Computed values

HfTaIn4 (P4/mmm), +1% biaxial strain in the (001) plane | MACE-MPA-0 (machine-learned potential) (remark: without LO-TO splitting) | highest zone-center phonon: 169 cm⁻¹
RbMgAgTe₂ (I4̄m2), +1% strain along [001], no Poisson relaxation | DFT (PBEsol) (remark: doubtful: two programs disagree under PBEsol) | birefringence (extraordinary less ordinary index): -0.141
CdZnSe2 (P-4m2), +1% biaxial strain in the (001) plane | Stillinger-Weber (force field) | volume: 25.4 Å³ per atom
ZrSn₂ (I4/mcm) | DFT (LDA) | density of states within about 0.2 eV of the Fermi level: 0.486 states/eV per atom